DFT results

GFN1-xTB (tight binding) run on ordered Sn₀.₂₅Ge₀.₇₅ (P3m1), (0001) plane strained biaxially by -0.8% finished: atomic volume = 26 A^3/atom
HSE run on CuI (copper iodide), two-dimensional (2D) nanosheet finished: electron affinity = 2.2 eV
LDA run on ordered Mg₀.₅Cd₀.₅Se (P3m1) finished: calculated direct band gap = 1.023 eV
r²SCAN run on Cs₂Tl₂Br₃Cl₃ (Fmm2), -1.6% [010] uniaxial strain finished: hole effective mass (harmonic mean over directions) = 0.481 m_e, strain energy per atom = 1.177 meV per atom, uniaxial stress (tension positive) = -0.577 GPa